Computed values

clean Ru(0001) surface, O atom (bonded to 2 H, and to Ru of the surface) of intact adsorbed H2O, adsorbate coverage of 0.99 per nm² by PBEsol ΔSCF on r2SCAN+rVV10 geometries => O 1s BE (vs. E<sub>F</sub>, one-point calibration to experiment) 533.11 eV
amorphous SiO2 with 4.1 OH per nm², surface O atom (bonded to Si, and to W of the adsorbate; 0.5 Å below the adsorbate-free surface's top heavy atom) beside reacted WF6 (split into F5W (on O) and F (on Si)), coverage 0.69 per nm² by HSE06 ΔSCF on r2SCAN+rVV10 geometries (remark: its lab check passed, but had no case like this; one small patch, and a learned potential made the glass; the surface is metastable, as it has a lower form; other products may be lower) => O 1s XPS binding energy referred to the vacuum level of the surface before adsorption and calibrated to a single measured peak 538.77 eV, ΔE<sub>B</sub>(O 1s) relative to the substrate line 0.61 eV
surface-hydroxylated m-HfO<sub>2</sub>(-111) (2.3 OH_t and 2.3 OH_br per nm²), O atom (in C9H17HfN2O3; bonded to O and C; one of 2 alike) of the adsorbed product of the step O-Hf(C5H5)(NMe2)2* + O3 → O-Hf(NMe2)2(C5H5O3)* (earlier: HfCp(NMe2)3 binds at O-H and loses NMe2 as HNMe2), adsorbate coverage of 0.76 per nm² by r2SCAN ΔSCF on r2SCAN+rVV10 geometries (remark: its lab check passed, but had no case like this; the product may have lower forms; less sure, as electrons probably drifted into a level that the hole pulls down) => O 1s XPS binding energy referred to the vacuum level of the surface before adsorption and calibrated to a single measured peak 538.41 eV, ΔE<sub>B</sub>(O 1s) relative to the substrate line 3.20 eV, final-state (screening) contribution to the O 1s binding energy shift from the substrate line 1.01 eV
hydroxylated α-Al2O3(0001), with 15.3 bridging OH per nm², surface O atom (bonded to 2 Al, and to B of the adsorbate; accepting an H bond from O; 0.1 Å above the adsorbate-free surface's top heavy atom) beside the adsorbed product of the step O-H* + B2H6 → O-B2H5* + H2, coverage 0.73 per nm² by r2SCAN ΔSCF on r2SCAN+rVV10 geometries (remark: its lab check passed, but had no case like this; the product may have lower forms) => O 1s XPS binding energy referred to the vacuum level of the surface before adsorption and calibrated to a single measured peak 535.59 eV, ΔE<sub>B</sub>(O 1s) relative to the substrate line 1.35 eV, O 1s initial-state shift vs. the substrate line 0.93 eV, final-state (screening) contribution to the O 1s binding energy shift from the substrate line 0.42 eV
Si(100)-(2×1), with one OH and one H on each dimer, and every OH on the same side of the row, O atom (bonded to 2 Si of the surface) of reacted RuO4 (split into O2Ru (on Si) and 2 × O (on Si)), coverage 0.85 per nm² by HSE06 ΔSCF on r2SCAN+rVV10 geometries (remark: its lab check passed, but had no case like this; other products may be lower) => O 1s XPS binding energy referred to the vacuum level of the surface before adsorption and calibrated to a single measured peak 535.56 eV
Mo(110) with one threefold-site O atom per two top-layer Mo atoms (2×1 periodicity), O atom (in C5H7O2; bonded to C, and to 3 Mo of the surface; one of 2 alike) of reacted acetylacetone (enol) (split into C5H7O2 (on Mo) and H (on Mo)), adsorbate coverage of 0.89 per nm² by PBEsol ΔSCF on r2SCAN+rVV10 geometries (remark: its lab check passed, but had no case like this; other products may be lower) => O 1s BE (vs. E<sub>F</sub>, one-point calibration to experiment) 532.46 eV
bare a-InGaZnO<sub>4</sub> surface, surface O atom (bonded to Ga and In, and to Zn of the adsorbate; 1.0 Å below the adsorbate-free surface's top heavy atom; one of 2 alike) beside reacted ZnEt2 (split into C2H5Zn (on O) and C2H5 (on In)), adsorbate coverage of 0.86 per nm² by HSE06 ΔSCF on r2SCAN+rVV10 geometries (remark: its lab check passed, but had no case like this; one small patch, and a learned potential made the glass; other products may be lower) => O 1s XPS binding energy referred to the vacuum level of the surface before adsorption and calibrated to a single measured peak 535.81 eV, ΔE<sub>B</sub>(O 1s) relative to the substrate line -0.23 eV
In<sub>2</sub>O<sub>3</sub>(111) (bixbyite, fluorinated, bridging F at 3.4 nm⁻²), surface O atom (bonded to 4 In; 1.8 Å below the surface's top heavy atom; one of 9 alike) by HSE06 ΔSCF on r2SCAN+rVV10 geometries (remark: its lab check passed, but had no case like this) => vacuum-referenced O 1s core-level binding energy calibrated against one experimental peak 535.55 eV, ΔE<sub>B</sub>(O 1s) relative to the substrate line 0.19 eV
clean Co(0001) surface, O atom (in Cl2MoO; bonded to Mo, and to 2 Co of the surface) of reacted MoOCl4 (split into Cl2MoO (on Co) and 2 × Cl (on Co)), adsorbate coverage of 1.19 per nm² by r2SCAN ΔSCF on r2SCAN+rVV10 geometries (remark: its lab check passed, but had no case like this; other products may be lower) => O 1s BE (vs. E<sub>F</sub>, one-point calibration to experiment) 530.59 eV